DFT results

We ran LC-ωPBE-D3(BJ)/SMD//B3LYP-D4 on the aqueous cleavage of the Si-Br bond of Si(SiH3)3-Br (a cluster model of silicon after a halogen's etch) by HO2⁻ (keeping its O-O bond) (with 3 extra explicit water molecules and 1 M etchant, via an associative route) (remark: this method missed its lab check) and found that its Gibbs free energy of the intermediate (adduct) relative to the separated reactants at 25 °C is -56.8 kJ/mol. When the reaction ZrH* + F* + SiH4(g) → ZrH2* + SiH3F(g) at a top Zr atom (originally bonded to 6 F; already out on the surface, 6.4 Å from its lattice site) on fluorinated monoclinic ZrO2(-111), with 18.0 F per nm² (in a rebuilt form of the surface, 1.33 nm² cell) is calculated with HSE06-D3(BJ)//r²SCAN+rVV10 (remark: not checked against measurements; includes a rearrangement of the surface; the surface has many rebuilt forms, and lower ones may exist; the surface is metastable, as it has a lower form), the ΔE_rxn for the ligand-uptake step is 0.60 eV. We ran r²SCAN+rVV10 on the band of the Hf-O stretch of OH bonded to Hf (mixed with the motion of the slab's own bonds; Hf-O stretch of O bonded to Hf and Si; 2 modes per cell) at the reacting site after the step O-Hf(C5H5)2Cl* + H2O → O-Hf(C5H5)2(OH)* + HCl (earlier: HfCp2Cl2 binds at O-H and loses Cl as HCl) on (101) surface of α-cristobalite SiO₂ with 4.9 Q³ silanols/nm² (lateral cell size 1.6 nm²) (remark: not checked against measurements; the product may have lower forms; less sure, as it couples to atoms that were held) and found that its IR band intensity per simulation cell (electric field along the surface normal) is 11 km/mol. We ran LC-ωPBE-D3(BJ)/SMD//B3LYP-D4 on the aqueous cleavage of the W-O bond of WO2(OH)-OWO2OH (a cluster model of WO3) by OH⁻ (4 further explicit waters, etchant at 1 mol/L, hydrolysis) (remark: this method missed its lab check; includes the metal's uptake of water; the metal may hold too few waters; forms with a further bridge, which can be much lower, were left out) and found that its G(TS) − ΣG(isolated reactants) for W–O bond cleavage at 25 °C is -82.7 kJ/mol and its product-complex free energy at 25 °C, referenced to the free reactants is -99.2 kJ/mol. When cleavage of the Si-C bond in SiF₃-CH₂Cl by aqueous F⁻, a cluster model for as-deposited and plasma-treated low-k dielectrics (with 3 extra explicit water molecules and 1 M etchant, via an associative route) is calculated with r²SCAN-D4/SMD//B3LYP-D4 (remark: this method missed its lab check), the ΔG‡(25 °C, largest rise from reactants or any earlier minimum) is 99.8 kJ/mol and the lg(k/s⁻¹) per bond from Eyring theory at 25 °C and c(etchant) = 1 mol/L is -4.7. When the reaction AlH3(N(CH3)3)* → AlH2(N(CH3)3)* + H* on Ru(0001) precovered with 2.5 acac per nm² (1.59 nm² cell, acac: acetylacetonate) is calculated with r²SCAN+rVV10//rev-vdW-DF2 (remark: the same calculation in rev-vdW-DF2 missed its lab check on clean surfaces' barriers), the activation energy (E_a) relative to the adsorbed reactant state is 0.31 eV and the apparent activation barrier, referenced to the gas-phase reactant is -3.37 eV. When a defect pair of C at the O position and La at the Hf position in monoclinic HfO₂ (3-fold Hf-coordinated O site, mean distance 2.08 Å, total magnetic moment 2 μB for q = +1 and 1 μB for q = 0, metastable configuration for q = 0) is calculated with DD-r²SCAN (remark: it has rearranged away from the named sites; one charge is never the lowest (negative U); such values missed their lab check), the Franck–Condon shift d_FC in charge state +1, from the geometry of charge state 0 is 1.29 eV, the Huang–Rhys factor S for relaxation in charge state +1 from the geometry of charge state 0 is 41, the ħΩ (charge +1, +1/0 configuration coordinate) is 27 meV, the Franck–Condon shift d_FC in charge state 0, from the geometry of charge state +1 is 1.11 eV, the Huang–Rhys factor S for relaxation in charge state 0 from the geometry of charge state +1 is 34 and the ħΩ (charge 0, +1/0 configuration coordinate) is 27 meV. When NH₂NH adsorbed on the MeCp-precovered Ir(211) surface (1.6 MeCp/nm²) (simulation cell of 1.82 nm² in the surface plane) is calculated with RPBE//rev-vdW-DF2 (remark: the same calculation in rev-vdW-DF2 missed its lab check on clean surfaces), the formation energy with NH₃(g) and H₂(g) as reference states is 1.27 eV. We ran PBE0-D3(BJ)//ωB97X-D3(BJ) on the metathesis reaction TaF₅ + GeH₄ → TaHF₄ + GeH₃F in the gas phase (remark: not checked against measurements) and found that its enthalpy change of the reaction at 298 K is 118.2 kJ/mol. We ran r²SCAN on HSE06 geometries on a defect pair of La at the Al position and Y at the Al position in alpha-Al₂O₃ (charge +2, spin 1, about C1 symmetry, nucleus: O with 3 Al at 1.88 to 1.97 Å, 1 O at 2.14 Å and 1 Y at 2.52 Å, 7.27 Å from the atom with the most spin) and found that its eQV_zz/h at the ¹⁷O nucleus is -6.87 MHz and its site spin magnetisation (Voronoi-cell integration) is 0.460 electrons. We ran r²SCAN+rVV10 on ferroelectric orthorhombic ZrO₂ (space group Pca21) with 6.25% of the anion sites occupied by Se (zero stress, Zr₃₂O₆₀Se₄ supercell, lowest-energy unconstrained polarization switching path found for 32 formula units) and found that its volume per cation at the transition state is 35.51 Å^3 and its calculated energy gap (at the transition state) is 2.50 eV. When aqueous [Ce(C2H4NO2)(H2O)6]²⁺ (dodecahedral, doublet, ligand bound by 1 O on N and 1 carbonyl O, protonated at amide N; ligand, in any protonation state: acetohydroxamate) is calculated with B3LYP-D4/C-PCM with 12 explicit outer waters, the average cerium–carbonyl O bond length is 2.462 Å, the mean bond length from Ce to the ligand's O on N is 2.523 Å, the mean Ce–O(aqua) distance is 2.599 Å, the number of hydrogen bonds accepted from the solute by outer-shell water molecules is 12 and the total number of HBs accepted from the outer solvating waters is 6.